## orthorhombic TaNb2Au(001) surface (Cmmm)
the study of adsorption in the RPA (on RPBE's orbitals and structures) results
RPA site-preference energy of CO (top minus best other site): 0.71 eV

## Rh2SnSb (Pmc21), (110) surface
the study of adsorption in the RPA (on RPBE's orbitals and structures) results
RPA site-preference energy of CO (top minus best other site): -0.19 eV

## hexagonal RuRh(0001) surface (P-6m2)
the study of adsorption in the RPA (on RPBE's orbitals and structures) results
RPA site-preference energy of CO (top minus best other site): -0.25 eV

## δ-NiIn (Pm-3m), (110) surface
the study of adsorption in the RPA (on RPBE's orbitals and structures) results
RPA site-preference energy of CO (top minus best other site): -0.15 eV
RPA site energy difference for adsorbed H (atop minus most favorable other site): 0.29 eV

## Ta2AlC MAX phase(0001) surface (P63/mmc), sites: 2
the study of adsorption in the RPA (on RPBE's orbitals and structures) results
RPA site-preference energy of CO (top minus best other site): 0.67 eV

## monoclinic Tb3Be2Ge4(001) surface (C2/m)
the study of adsorption in the RPA (on RPBE's orbitals and structures) results
RPA site-preference energy of CO (top minus best other site): -0.10 eV

## hexagonal Sc2NbB6(11-21) surface (P6/mmm)
the study of adsorption in the RPA (on RPBE's orbitals and structures) results
RPA site-preference energy of CO (top minus best other site): 0.37 eV

## Pt6GaGe (I-42m), (101) surface
the study of adsorption in the RPA (on RPBE's orbitals and structures) results
RPA site-preference energy of CO (top minus best other site): -0.25 eV